| Compound | Space group | System | Theory | Remark | Result | measured |
|---|---|---|---|---|---|---|
| NiAs-type chromium monoantimonide | P6_3/mmc | - | PBE | - | largest atomic magnetic moment 2.72 μ_B; spontaneous magnetization 0.00 T; absolute DOS spin polarization at EF 0.0 %; ferromagnetic stabilization energy relative to the lowest competing magnetic order -115 meV per magnetic atom | ordered moment = 2.8 μB (NiAs type, for Cr, neutron diffraction) |
| NaLaW2O8 | I-4 | gap: HSE06, wavelength: 589, thickness: 500 | r2SCAN | - | calculated Kane energy parameter of the lowest vertical band-to-band transition 0.22 eV | - |
| BaSrThO4 | Pmc2_1 | - | HSE06 | - | calculated direct band gap 4.82 eV | - |
| Zr5Ni4Al | P4/m | - | r2SCAN | - | net magnetization 0.00 μB per atom | - |
| Ba3N2(CN2)2 | C2/m | - | r2SCANh | - | cell volume per atom 19.8 Å³/atom | - |
| cadmium(II) sulfide | Pm-3n | - | PBE | - | net magnetization 0.00 μB per atom | - |
| CsPbO(CO3) | Cm | - | r2SCAN+rVV10 | - | ρ_calc 5.78 g/cc; energy above the convex hull of competing phases 63 meV/atom; cohesive energy (E_coh) 4.83 eV/atom | - |
| Y2Pd3ZnSi2 | P21 | - | r2SCAN | - | shear modulus G 38 GPa; E 104 GPa | - |
| CsLi2As | R-3m | - | r2SCANh | - | calculated energy gap 1.27 eV | - |
| GdCoB4 | Pbam | - | r2SCAN | - | ρ_calc 7.41 g/cc; energy above the convex hull of competing phases 24 meV/atom; cohesive energy (E_coh) 6.13 eV/atom; total density of states (TDOS) at EF 0.21 per eV per atom | - |
| Pb2LuSbO6 | Fm-3m | - | DD-r2SCANH with spin-orbit coupling | - | energy by which the lowest direct gap exceeds the band gap with the DD-r2SCANH functional 0.00 eV | - |
| HfPtCu | P-62m | - | r2SCAN | - | calculated energy gap 0.00 eV | - |
| MnV2N3 | P-62m | no spin | r2SCAN | - | shear modulus G 232 GPa; E 573 GPa | - |
| Sc2ZrAs2Se2 | P2_1/m | - | r2SCAN | - | net magnetization 0.00 μB per atom | - |
| 6H-perovskite Ba3CaRu2O9 | - | - | r2SCAN | - | ρ_calc 6.01 g/cc; energy above the convex hull of competing phases -74 meV/atom; cohesive energy (E_coh) 5.47 eV/atom | - |
| BaZnTl | P6_3/mmc | - | r2SCAN | - | K0 29 GPa | - |
| LuHfTaO6 | Cm | - | HSE06 | - | calculated energy gap 5.05 eV | - |
| BeGa2SnAs4 | I-4 | - | r2SCAN | - | net magnetization 0.00 μB per atom | - |
| Cu2MoTe4 | I-42m | - | r2SCAN+rVV10 | - | formation enthalpy -0.12 eV/atom | - |
| BaSrZrO4 | C2/m | - | r2SCAN | - | ρ_calc 5.57 g/cc | - |
| AcMnGe | P4/nmm | - | r2SCAN, by a search for non-collinear orders | - | net magnetic moment (non-collinear calculation) 0.00 μB per formula unit | - |
| CoInF6 | P-1 | - | r2SCAN+U | - | net magnetization 0.00 μB per atom | - |
| ScCmO3 | Pnma | - | HSE06 | - | calculated energy gap 5.72 eV | - |
| KBe2F5 | C2 | - | HSE06 | - | calculated energy gap 9.93 eV | - |
| ThCr2Si2-type SrCo2Si2 | - | - | r2SCAN | - | ρ_calc 5.26 g/cc; cohesive energy (E_coh) 4.57 eV/atom; total density of states (TDOS) at EF 0.315 per eV per atom | - |
| K3NaO2 | P-4m2 | - | r2SCAN | - | r2SCAN-calculated ε_inf 2.96 | - |
| CsMn4SbP2 | P4mm | - | r2SCAN+rVV10 | - | formation enthalpy -0.55 eV/atom | - |
| Ba2NiTaO6 | Fm-3m | - | r2SCAN+U | - | cell volume per atom 13.1 Å³/atom | - |
| Cu3Ti3I14 | P1 | - | r2SCAN+rVV10 | the magnetic order is undecided | net magnetization 0.05 μB per atom | - |
| LaCoGe | I41md | - | PBE | - | K0 91 GPa | - |
| yttrium monohydride | P-3m1 | - | PBE | - | ρ_calc 4.28 g/cc; cohesive energy (E_coh) 3.71 eV/atom; total density of states (TDOS) at EF 0.49 per eV per atom | - |
| Li4Fe6O11 | P21 | - | r2SCAN | - | formation enthalpy -1.84 eV/atom | - |